DFT results

AgBSe2 (110) (I-42d, no. 122) (10.0 Å thick layer) was studied in TM (remark: doubtful: it includes the strain energy of another functional's geometry), where its surface energy equals 0.3 J/m^2.

Mg3AgCu2 (110) (P4/mmm, no. 123) (6.6 Å thick layer) was studied in PBEsol, where its surface energy equals 1.1 J/m^2.

Cs2ThI6 (0001) (P-3m1, no. 164) (20.5 Å thick layer) was studied in HISS (remark: doubtful: it includes the strain energy of another functional's geometry), where its surface energy equals 0.0 J/m^2.

Within BLYP, Ir2PdSi2 (100) (P4/mbm, no. 127) (14.0 Å thick layer) (remark: doubtful: it includes the strain energy of another functional's geometry) is found to have a surface energy of 1.5 J/m^2.

V4W5 (010) (C2/m, no. 12) (4.3 Å thick layer) was studied in r2SCAN, where its surface energy equals 3.2 J/m^2.

Within PET-OMat-S (machine-learned potential), TiRu3Al2 (11-20) (P-3m1, no. 164) (8.5 Å thick layer) is found to have a surface energy of 2.2 J/m^2.

BaSr2Zn (110) (P4mm, no. 99) (5.7 Å thick layer) was studied in PBEsol, where its surface energy equals 0.4 J/m^2.

Within r2SCAN, L12 DyAl3 (111) (4.9 Å thick layer) is found to have a surface energy of 1.3 J/m^2.

The (10-10) surface of Rh7Co2 (P-31m) (7.9 Å film) was studied in r²SCAN+rVV10 (remark: not the ground state), where its surface energy equals 2.7 J/m^2.

Within rev-vdW-DF2, Zr2ZnSi (010) (Amm2, no. 38) (3.8 Å thick layer) (remark: doubtful: it includes the strain energy of another functional's geometry) is found to have a surface energy of 2.1 J/m^2.

SrCo2Ga5 (100) (Immm, no. 71) (9.9 Å thick layer) was studied in HSE12 (remark: doubtful: it includes the strain energy of another functional's geometry), where its surface energy equals 1.3 J/m^2.

Within HSE06, ScTi3In3 (10-10) (P63/m, no. 176) (14.2 Å thick layer) (remark: doubtful: it includes the strain energy of another functional's geometry) is found to have a surface energy of 1.8 J/m^2.